[r2SCAN] Cs4BaF6 (R-3c): ab-plane hole mass = 46 m₀, hole effective mass along c = 6.0 m₀
[r²SCAN+U] MnBeCa2O5 (#36): m*h,a = 1.3 m₀, hole effective mass along c = 4.7 m₀, hole eff. mass (b direction) = 6.4 m₀
[r2SCAN] AlAg9S6 (#1): hole eff. mass (8° from ab-plane normal) = 1.2 m₀, hole effective mass along a direction 3° from [1−10] = 1.5 m₀, hole effective mass along a direction 9° from [110] = 2.2 m₀
[r2SCAN] Li2Rb2SiO4 (#2): hole effective mass along a direction 18° from [11−1] = 2.8 m₀, hole effective mass along a direction 14° from [1−11] = 6.8 m₀
[r2SCAN] K2Ga2O9P2 (#2): mh* (22° from b*) = 4.2 m₀, effective hole mass along a direction tilted 22° from the normal to the b–c plane = 7.3 m₀, hole effective mass along a direction 13° from [11−1] = 15 m₀
[r²SCAN+U+rVV10] NiH2I2 (#12): m*h,a = 0.38 m₀, hole eff. mass (b direction) = 1.1 m₀
[r2SCAN] Ga2InTlF8 (#164): ab-plane hole mass = 6.6 m₀, hole effective mass along c = 3.5 m₀
[r2SCAN] RbKRuF6 (P312): hole effective mass along c = 39 m₀
[r²SCAN+rVV10] LaAgK2Cl6 (#14): effective mass of holes along c* = 1.9 m₀, hole eff. mass (b direction) = 5.0 m₀, m*h,a = 5.8 m₀
[r²SCAN+rVV10] Rb2AsHCl6 (#8): hole eff. mass (11° from ab-plane normal) = 1.3 m₀, valence-band hole effective mass at an angle of 11° to a = 2.6 m₀, hole eff. mass (b direction) = 7.0 m₀
[r²SCAN+rVV10] NpPb2LiTe4 (#10): hole eff. mass (b direction) = 0.20 m₀, effective hole mass along a direction tilted 19° from the normal to the b–c plane = 0.37 m₀, mh* (19° from c) = 2.9 m₀
[r2SCAN] KTlO2 (R-3m): ab-plane hole mass = 1.5 m₀, hole effective mass along c = 5.5 m₀
[r²SCAN+rVV10] NpNaCl6 (#12): hole effective mass along c = 3.9 m₀, hole eff. mass (b direction) = 7.0 m₀, hole effective mass along a* = 23 m₀
[r2SCAN] AlLi2F5 (#63): hole eff. mass (b direction) = 3.2 m₀, hole effective mass along c = 8.4 m₀, m*h,a = 26 m₀
[r2SCAN] TiPaTlO5 (#15): effective hole mass along a direction tilted 15° from the normal to the b–c plane = 1.4 m₀, hole eff. mass (b direction) = 2.0 m₀, mh* (15° from c) = 13 m₀
[r2SCAN] CuSCN (#186): ab-plane hole mass = 1.3 m₀, hole effective mass along c = 0.78 m₀